rutile-TiO<sub>2</sub>(110), adsorbate-free, reaction N2H4 → NHNH2* + H* (dissociative adsorption), 1.15 nm² supercell by r²SCAN+rVV10 (remark: sensitive to the slab's thickness) => R(H-O) in the transition-state geometry, new bond 1.13 Å, R(N-Ti) in the transition-state geometry, new bond 2.12 Å, transition-state interatomic distance of the H–N bond broken in the reaction 1.43 Å, lower-bound estimate of the transition structure's imaginary frequency 570 cm⁻¹
α-quartz SiO2 (P3221), C on O's site next to Zr on Si's site, charge +1, spin 1/2, about C1 symmetry by PBEsol on HSE06 geometries (remark: a lower, rearranged state exists) => sum of C atomic spin populations 0.57 electrons, sum of O atomic spin populations 0.29 electrons, sum of Si atomic spin populations 0.05 electrons, sum of Zr atomic spin populations 0.09 electrons
wurtzite AlN (P63mc), C on N's site next to S on N's site, in its lowest form at each charge by DD-r²SCAN (remark: the pair may not be bound; not checked against measurements) => minimum principal component of the elastic dipole tensor, charge state +2, Fermi level at the valence band maximum (positive for expansion) 4.7 eV, second-largest principal value of the elastic dipole tensor P<sub>ij</sub> at q = +2 with the Fermi level at the valence band edge (positive sign for expansion) 18.7 eV, highest principal component of the elastic dipole tensor, P<sub>max</sub> (charge state +2, Fermi level at the valence band maximum, positive for expansion of the host) 32.4 eV
Al(C<sub>2</sub>H<sub>5</sub>)<sub>3</sub>* on Al/Ni-terminated NiAl(110) bearing 1.2 pre-adsorbed 1,4-diisopropyl-1,4-diazabutadiene (iPr-dad) molecules per nm², 1.64 nm² cell, iPr-dad: 1,4-diisopropyl-1,4-diazabutadiene by r²SCAN+rVV10//rev-vdW-DF2 (remark: the same calculation in rev-vdW-DF2 missed its lab check on clean surfaces) => adsorption energy E<sub>ads</sub> (negative = bound) -1.47 eV
gas-phase dissociation AsMe2(SiMe3) → AsMe(SiMe3) + CH3 by PBE0-D3(BJ)//ωB97X-D3(BJ) (remark: not checked against measurements) => dissociation energy at 0 K 2.63 eV
substitutional Sc at the Σ5(210)[001] symmetric tilt grain boundary in fcc Cu, GB coverage of one Sc atom per 0.14 nm², uniaxial strain along the GB normal at 0 K with no lateral strain, 30-site bicrystal supercell, shortest dimension 3.6 Å, 12 Å between GBs, zero strain at the solute-free bicrystal length, positive in tension by RPBE (remark: a rearranged structure's, as it has already given way in part) => normal stress under 24% tensile strain 10.2 GPa, normal stress under 27% tensile strain 8.8 GPa
amorphous oxide with a metal composition of In:Ga:Zn = 2:1:3, Zn atom (bonded to 4 O; 3.07 Å from the defect) at interstitial H (charge +1; as a hydroxyl; nearest metals Zn at 2.3 Å, Ga at 2.5 Å, Ga at 2.6 Å, In at 2.6 Å and In at 2.9 Å) by HSE06 on r²SCAN geometries (remark: such values missed their lab check; a learned potential made the glass) => ⁶⁷Zn NQCC (C_Q) 14.7 MHz
vacancy on the Si site near the interface of the HfO<sub>2</sub>/SiO<sub>2</sub> layers on Si(001), 4-fold Si-coordinated site in Si, 1.7 Å away from interface 1, where the upper Si(001) face meets SiO<sub>2</sub> by HSE (remark: one site in one model; includes a wider rearrangement of the stack; this method missed its lab check) => ε(0/-1) − E<sub>VBM</sub>, Si 0.65 eV, distance of the (0/-1) trap level below E<sub>C</sub> of Si 0.48 eV, ε(0/-1) − E<sub>VBM</sub>, a-SiO<sub>2</sub> 4.60 eV, trap level (0/-1) below E<sub>C</sub> of a-SiO<sub>2</sub> 2.87 eV, ε(0/-1) − E<sub>VBM</sub>, a-HfO<sub>2</sub> 3.85 eV, trap level (0/-1) below E<sub>C</sub> of a-HfO<sub>2</sub> 1.71 eV
clean Mo(110), one impact of a neutral 25 eV He atom, normal incidence, aimed 0.1 Å from the topmost Mo atom, impact parameters 0.10 Å to top-layer Mo and 1.47 Å to Mo lying 2.1 Å below the top, slab temperature 0 K, depth measured from the topmost host atom (negative above it) by r²SCAN molecular dynamics (remark: one trajectory, not a mean) => ΔE<sub>pot</sub> at 0.4 fs 0.02 eV, ΔE<sub>pot</sub> at 2.2 fs 0.08 eV, ΔE<sub>pot</sub> at 4.1 fs 0.23 eV, ΔE<sub>pot</sub> at 6 fs 2.21 eV, ΔE<sub>pot</sub> at 8.5 fs 23.87 eV, ΔE<sub>pot</sub> at 9.6 fs 10.51 eV
tetragonal P42/nmc HfO<sub>2</sub> with La and P substituting 3.12% and 3.12% of the cations, respectively, fully relaxed, single Hf<sub>30</sub>LaPO<sub>64</sub> SQS by r²SCAN+rVV10 (remark: not checked against measurements; the tetragonal cell is distorted, and is tetragonal only on average) => mean high-frequency relative permittivity 4.67
amorphous Ga-Zn oxide (Ga:Zn = 5:1), hydroxyl's H at interstitial H (charge +1) by LAK on r²SCAN geometries (remark: such values missed their lab check, which had only other elements; a learned potential made the glass; some sites include a lasting rearrangement of the glass) => average absolute value of C_Q(²H) across 33 sites 0.232 MHz, min. absolute ²H QCC (C_Q, 33 sites) 0.105 MHz, max. absolute ²H QCC (C_Q, 33 sites) 0.295 MHz, 1σ spread in the magnitude of C_Q(²H) across 33 sites 0.051 MHz, average of abs(C_Q) for hydrogen-2 over the 24 sites where the O it is bound to is bonded to 2 Ga 0.229 MHz, mean magnitude of the ²H quadrupolar coupling constant C_Q over the 3 sites whose O is bonded to 2 Ga and 1 Zn 0.273 MHz
amorphous InGaZnO4 (cooled at 3 K/ps), O vacancy holding one H (charge 0; as H on metal; the missing O was bonded to 2 In and 1 Ga; nearest metals Ga at 1.7 Å, In at 2.0 Å, In at 2.4 Å, Ga at 3.3 Å and Zn at 3.4 Å) by HSE06 on r²SCAN geometries (remark: not checked against measurements; a learned potential made the glass; it may ionize in a larger cell; this form is never the stable one in HSE06) => standard deviation of the complete electron paramagnetic resonance line shape from hyperfine coupling to indium, gallium and hydrogen nuclei 101.9 mT, RMS field spread σ<sub>B</sub> of the whole In, Ga and H EPR hyperfine pattern about its center of gravity (largest single-nucleus contribution excluded) 57.1 mT, participation ratio (PR) of the spin density as a fraction of a roughly 170-atom cell 0.039
Ti3SiC2 (P63/mmc), Mn migration by the interstitial mechanism by RPBE on r²SCAN geometries (remark: not checked against measurements) => activation energy for migration within the (001) plane 0.71 eV, upper limit on the migration energy for diffusion in all three dimensions 5.57 eV, highest saddle-point energy along the Mn diffusion path relative to bulk Mn 1.97 eV
amorphous-phase GeS<sub>2</sub>, reaction S-S + HBr → S-Br + H-S of one molecule with one S-S bond, d(S–S) = 2.06 Å for a single typical bond, attacked S: 1 S, 1 Ge, leaving S: 1 S, 1 Ge, 94° to the bond by PBE0-D3(BJ) on r²SCAN+rVV10 geometries (remark: a learned potential made the glass) => computed HOMO–LUMO gap at Γ of the initial molecule-free cell 2.73 eV, computed Γ-point band gap of the supercell in the pre-reaction complex 2.73 eV, computed E<sub>LUMO</sub> − E<sub>HOMO</sub> at Γ for the TS cell 2.70 eV, computed E<sub>g</sub>(Γ) of the product cell 2.71 eV
otherwise H-covered Si(110), band of the Si-H stretch of SiH bonded to Ge and two Si (one mode per cell) beside the reacting site before the step SiH2Cl2(g) → SiHCl2* + H* (at two bonded surface atoms (bare Ge and bare Ge)), 1.3 nm² cell by GGA-PBEsol => harmonic vibrational frequency 2061 cm⁻¹
aluminum antimonide (F-43m), Sb primary knock-on atom (PKA), PKA bonded to 4 Al, 144-atom supercell, T = 0 K, recoil about 3° off [100] and 52° from the direction to a bonded neighbor, impact parameter 2.0 Å with the Al atom 4.7 Å ahead by r²SCAN molecular dynamics (remark: not checked against measurements) => threshold displacement energy for any permanent damage 12.5 eV, displacement threshold T<sub>d</sub> for generating any Frenkel pair 12.5 eV
monoclinic hafnia, pair made of H in an interstitial position and Hf-site Ca, net spin moment: 1 μB for charge -2, 0 μB for charge -3, metastable defect configuration for charge -2 by r²SCAN + one-dimensional multiphonon theory with HSE06 coupling (remark: one charge is never the lowest (negative U); the pair isn't bound at some charges; depends on where the coupling is taken; such values missed their lab check badly, and real capture can be far faster) => electron capture cross section by direct multiphonon emission at room temperature for the defect in charge state -2 1.8e-18 cm²
Al<sub>3</sub>YN<sub>4</sub> (Cm), B in an interstitial position, ordered compound, μ<sub>i</sub> set to the pure elements by HSE (remark: a lower state may be missing; not checked against measurements) => formation energy E<sub>f</sub> of the defect with charge +2 for a Fermi level at the top of the valence band -3.35 eV
cobalt (P6<sub>3</sub>/mmc), (40-41)-oriented surface, unreconstructed stepped surface, (10-10) terraces with closely spaced top two planes, PBEsol minimum-energy edge termination with 8-fold coordinated Co as its least coordinated atom by LDA on rescaled PBEsol geometries (remark: not checked against measurements) => E<sub>surf</sub> 3.06 J/m2 [observed: Co (Fm-3m): mean surface energy 1.95 J/m² (solid at melting point)]
C vacancy near the interface of SiO<sub>2</sub> on the polar faces of 4H-SiC (model 3), 3.2 Å inside 4H-SiC from interface 2, where its C face (000-1) meets SiO<sub>2</sub>, site bonded to 4 Si by HISS (remark: one site in one model; a metastable level in HSE06; the carrier is trapped on other atoms nearby; involves a charge that breaks a bond of the interface's own; the same calculation in HSE06 missed its lab check) => thermodynamic transition level ε(-1/-2) relative to the 4H-SiC valence band maximum 2.97 eV
amorphous oxide with a metal composition of In:Ga:Zn = 2:1:1, O atom (bonded to 2 In and 2 Ga; 3.99 Å from the defect) at an O vacancy with one H 2.9 Å away (charge -1; as H on metal; the missing O was bonded to 2 In, 1 Ga and 1 Zn; the metals nearest to the vacant site are Ga at 1.6 Å, In at 1.9 Å, Zn at 2.3 Å, In at 2.3 Å and Zn at 3.0 Å) by HSE06 on r²SCAN geometries (remark: such values missed their lab check; a learned potential made the glass; it may ionize in a larger cell; metals trap two of the electrons, and in HSE06 such forms are almost never as stable as charge +1) => NQCC C_Q for ¹⁷O -3.01 MHz
Zn<sub>4</sub>SeS<sub>3</sub> (P-43m), Mn in an interstitial position, chemically ordered alloy by DD-RSH-CAM (remark: a lower state may be missing; this method missed its lab check on levels) => emission FWHM at room temperature for hole capture in charge state +1 0.60 eV
wurtzite gallium(III) nitride (P6<sub>3</sub>mc), W in an interstitial position, q = 0 by r²SCAN (remark: metastable, as the same atoms form a lower defect) => Ga Bader charge (mean of 2 atoms, 2.8 Å from defect centre) 1.58 e, N Bader charge (mean of 2 atoms, 3.0 Å from defect centre) -1.60 e, N Bader charge (mean of 3 atoms, 3.5 Å from defect centre) -1.60 e, atoms-in-molecules (AIM) charge of one gallium atom 3.5 Å from the defect's center 1.63 e, atoms-in-molecules (AIM) charge of one gallium atom 3.7 Å from the defect's center 1.63 e, atoms-in-molecules (AIM) charge of one nitrogen atom 3.7 Å from the defect's center -1.61 e
solid Mn(hfac)2(C3H6O)2 (C3H6O has SMILES CC(C)=O), molecular crystal, space group Cc, an ordered model of a disordered crystal by r²SCAN+rVV10//rev-vdW-DF2 (remark: the same calculation in rev-vdW-DF2 missed its lab check on differences between like compounds) => E<sub>sub</sub> (no ZPE or thermal corrections) 179.0 kJ/mol, enthalpy of sublimation at 298 K 173.1 kJ/mol
a-In-Ga-O (cation ratio In:Ga = 1:5), O atom (bonded to 3 Ga; 2.57 Å from the defect) at an O vacancy with two H 4.0 and 5.8 Å away (charge +2; as one H on metal and a hydroxyl; the missing O was bonded to 3 Ga; the metals nearest to the vacant site are Ga at 2.1 Å, Ga at 2.2 Å, Ga at 2.6 Å, Ga at 2.8 Å and Ga at 3.0 Å) by HSE06 on r²SCAN geometries (remark: such values missed their lab check; a learned potential made the glass; includes a lasting rearrangement of the glass) => NQCC C_Q for ¹⁷O 5.42 MHz
the aqueous cleavage of the Si-C bond of Si(OH)2F-CH3 (a cluster model of a low-k organosilicate) by NH2O⁻, 3 further explicit waters, etchant at 1 mol/L, an alternative to the lowest path found, associative path by r²SCAN-D4/SMD//B3LYP-D4 (remark: this method missed its lab check) => activation free energy at 25 °C (largest rise from the reactants or any earlier minimum) 140.1 kJ/mol
otherwise clean Ge(001)-(2×1) surface, reaction BCl* → B* + Cl* (decomposition of an adsorbed fragment; the group's Cl moves to a surface Ge atom that is two bonds from its site) bridging the two atoms of one dimer (Ge and Ge), 2.56 nm² supercell by transition-state theory on RPBE//r²SCAN+rVV10 (remark: r2SCAN+rVV10 missed its lab check on barriers) => log10[k(300 °C)/s⁻¹] 2.3, log10[k(400 °C)/s⁻¹] 3.9, log10[k(500 °C)/s⁻¹] 5.0
gaseous GeMe, name: methylgermanium by binary-encounter-Bethe (BEB) theory on G0W0 levels//ωB97X-D3(BJ) (remark: not checked against measurements) => ionization rate constant K<sub>iz</sub> for Maxwellian electrons at T<sub>e</sub> = 2 eV 9.5e-16 m³/s, ionization rate constant K<sub>iz</sub> for Maxwellian electrons at T<sub>e</sub> = 3 eV 4.6e-15 m³/s, ionization rate constant K<sub>iz</sub> for Maxwellian electrons at T<sub>e</sub> = 5 eV 2e-14 m³/s, ionization rate constant K<sub>iz</sub> for Maxwellian electrons at T<sub>e</sub> = 10 eV 7.5e-14 m³/s
gas-phase dissociation Y(OH)(OiPr)2⁺ → Y(OiPr)2⁺ + OH by ωB97M-V//ωB97X-D3(BJ) (remark: not checked against measurements) => dissociation energy D_0 2.08 eV
CH<sub>2</sub>CHCHCH<sub>2</sub>CHCHCHCH ring adsorbed on Rh(100) by rev-vdW-DF2 (remark: this method missed its lab check) => adsorption energy E<sub>ads</sub> (negative = bound) -3.73 eV, formation energy (reference species: CH<sub>4</sub>(g), H<sub>2</sub>(g)) 5.72 eV
HZO (Pc), Hf-site Fe, polar orthorhombic phase, Hf and Zr in alternate (001) planes, charge +1, spin 5/2, about C1 symmetry, nucleus: Zr with 7 O at 2.03 to 2.25 Å, 3.31 Å from the atom with the most spin by HSE (remark: hardly checked against measurements for such a metal; a lower, rearranged state exists; the isotropic part lacks core polarization) => anisotropic component (A∥ − A<sub>iso</sub>)/2 of the ⁹¹Zr hyperfine tensor -0.34 MHz
gas-phase formation of TaH<sub>2</sub>Br<sub>3</sub> and HBr from TaHBr<sub>4</sub> and H<sub>2</sub> by protonolysis by ωB97X-D3(BJ) => interatomic distance R(Ta-H) of the newly created bond in the first product 1.74 Å, Ta–H Mayer bond order in the first product (new bond) 0.97, q<sub>Hirshfeld</sub>(Ta) in product 1 0.48 e, interatomic distance R(H-Br) of the newly created bond in the second product 1.42 Å, Mayer bond order of the new H-Br bond in the second product 0.99